## Cs2NaAu3F12 (R-3)
r2SCAN results
field gradient Vzz (Cs): 4.31 ×10²¹ V/m²
field gradient's asymmetry (Cs): 0.00
quadrupole coupling size (Cs): 0.358 MHz
highest NQR line (Cs): 0.077 MHz
field gradient Vzz (Na): -0.44 ×10²¹ V/m²
field gradient's asymmetry (Na): 0.00

## Zr12Co5Bi (Immm)
r2SCAN results
field gradient Vzz (Bi): -8.73 ×10²¹ V/m²
field gradient's asymmetry (Bi): 0.30
quadrupole coupling size (Bi): 89.0 MHz
highest NQR line (Bi): 14.7 MHz

## ScFe2Pd8 (C2/m)
r2SCAN results
field gradient Vzz (Sc): -0.64 ×10²¹ V/m²
field gradient's asymmetry (Sc): 0.71
quadrupole coupling size (Sc): 3.43 MHz
highest NQR line (Sc): 0.696 MHz
field gradient Vzz (Fe): 1.71 ×10²¹ V/m²
field gradient's asymmetry (Fe): 0.43

## Ba3PdIn3 (C2/m)
r2SCAN results
field gradient Vzz (Pd): -7.89 ×10²¹ V/m²
field gradient's asymmetry (Pd): 0.21
quadrupole coupling size (Pd): 126 MHz
highest NQR line (Pd): 37.5 MHz

## Y2ScCu6 (P6/mmm)
r2SCAN results
field gradient Vzz (Cu): 5.82 ×10²¹ V/m²
field gradient's asymmetry (Cu): 0.25
quadrupole coupling size (Cu): 30.9 MHz
highest NQR line (Cu): 15.6 MHz

## Sc6P2OS3 (C2/m)
r2SCAN results
field gradient Vzz (P): 0.37 ×10²¹ V/m²
field gradient's asymmetry (P): 0.02
field gradient Vzz (O): -1.96 ×10²¹ V/m²
field gradient's asymmetry (O): 0.60
quadrupole coupling size (O): 1.21 MHz
highest NQR line (O): 0.343 MHz

## C8H7O2RbTe (P2_1/c)
r²SCAN+rVV10 results
field gradient Vzz (Rb): 3.49 ×10²¹ V/m²
field gradient's asymmetry (Rb): 0.70
quadrupole coupling size (Rb): 11.3 MHz
highest NQR line (Rb): 6.07 MHz
field gradient Vzz (Te): 65.2 ×10²¹ V/m²
field gradient's asymmetry (Te): 0.68

## C7H8O9PbS (P-1)
r²SCAN+rVV10 results
field gradient Vzz (Pb): -17.1 ×10²¹ V/m²
field gradient's asymmetry (Pb): 0.80
field gradient Vzz (S): 1.39 ×10²¹ V/m²
field gradient's asymmetry (S): 0.93
quadrupole coupling size (S): 2.33 MHz
highest NQR line (S): 1.32 MHz